Calculated properties

Ni2Pd4In in Cmmm, (100) facet by PBEsol → surface energy 1.79 J/m^2
Mo2TcB2 in P4/mbm, (111) facet by r²SCAN → surface energy 3.00 J/m^2
perovskite bismuth indate in Pna2_1, (310) facet by r²SCAN → surface energy 0.85 J/m^2
Ca3Zn2S5 in P3m1, (10-12) facet by r²SCAN (remark: may be polar) → surface energy 0.42 J/m^2
MnFeCo in Cmcm, (100) facet by r²SCAN → surface energy 2.22 J/m^2
Sr2NiSi in R3m, (0001) surface by r²SCAN+rVV10 → surface energy 0.41 J/m^2
MgB12H10 in Imma, (001) surface by r²SCAN → surface energy 0.48 J/m^2
Sr4Ca4Ti3Ge5O24 in I4_1/a, (101) facet by r²SCAN (remark: may be polar) → surface energy 1.32 J/m^2
ordered Sn0.5Ge0.5 in Pmma, (102) facet by r²SCAN → surface energy 0.70 J/m^2
MgHf2O5 in Cmcm, (100) surface by r²SCAN → surface energy 1.13 J/m^2
LiTh3SbO5 in P4/nmm, (001) facet by r²SCAN (remark: may be polar) → surface energy 1.44 J/m^2
Co2O3 in R-3c, (10-17) surface, no spin by r²SCAN → surface energy 2.45 J/m^2
LiGeTe2 in R-3m, (01-12) facet by r²SCAN+rVV10 → surface energy 0.40 J/m^2
Mn6Si2B in P-62m, (21-30) facet by r²SCAN → surface energy 2.07 J/m^2
LaPd5 in P6/mmm, (21-30) surface by r²SCAN → surface energy 1.47 J/m^2
FeSc2AlO6 in P-6m2, (10-11) surface by r²SCAN+U → surface energy 1.52 J/m^2
TiVCrC in P4/nmm, (001) facet by r²SCAN → surface energy 2.45 J/m^2
TaRe4C5 in Amm2, (031) facet by r²SCAN → surface energy 3.27 J/m^2
Ga2V3S6 in P-3m1, (0001) facet by r²SCAN → surface energy 0.03 J/m^2
Au2TaSbO6 in C2/m, (010) surface by r²SCAN → surface energy 0.86 J/m^2
Tl4SnS4 in P2/m, (20-1) facet by r²SCAN+rVV10 → surface energy 0.25 J/m^2
CoPd5SiB in Pmc2_1, (010) facet by r²SCAN → surface energy 1.59 J/m^2
Sc2BiTe in P63/mmc, (10-11) surface by r²SCAN → surface energy 0.72 J/m^2
SrLa2Te4 in I-42d, (112) facet by r²SCAN → surface energy 0.49 J/m^2
cesium silver indium chloride double perovskite, (110) facet by r²SCAN → surface energy 0.23 J/m^2
SrTa2H7 in I41md, (101) surface by r²SCAN → surface energy 0.92 J/m^2
Li2Ca2NdYF12 in P1, (100) surface by r²SCAN → surface energy 0.71 J/m^2
indium vanadate in I4_1/a, (114) facet by r²SCAN → surface energy 0.84 J/m^2
Fe3Pt4 in R3, (11-20) surface by r²SCAN → surface energy 1.88 J/m^2
NaFeGa4O8 in P2/m, (10-1) facet by r²SCAN+U → surface energy 1.02 J/m^2
tricobalt carbide in Pnma, (031) facet by r²SCAN → surface energy 1.98 J/m^2
Sc3Nb2Fe8Zn2 in I-4, (121) surface by r²SCAN → surface energy 2.11 J/m^2